Within harmonic transition-state theory on optB88-vdW//rev-vdW-DF2, the bond scission step MoN(CO)2* → Mo(CO)2* + N* on the Mo/N-terminated (001) facet of β-Mo2N (remark: the same calculation in rev-vdW-DF2 missed its lab check on barriers; the surface itself rearranges) is found to have a log10 of the reverse rate coefficient in s⁻¹ per surface site at 300 °C, for unit coverages of the reacting species of 2.7.

An F atom (bonded to C, and to Hf of the surface) of intact adsorbed CHF3 on monoclinic HfO$_2$(-111) fluorinated to 18.3 F atoms/nm² (adsorbed at an areal density of 0.76/nm²) was studied in r2SCAN ΔSCF on r2SCAN+rVV10 geometries (remark: not checked against measurements; the surface is metastable, as it has a lower form), where its chemical shift ΔE$_b$ of the fluorine 1s binding energy relative to fluorine bonded to carbon in CHF$_3$ vapour equals -0.38 eV, its initial-state component of the F 1s binding energy shift with respect to F bound to C in gaseous CHF$_3$ equals 1.35 eV and its F 1s core-level shift minus its initial-state part, relative to F bonded to C in gas-phase CHF$_3$ equals -1.73 eV.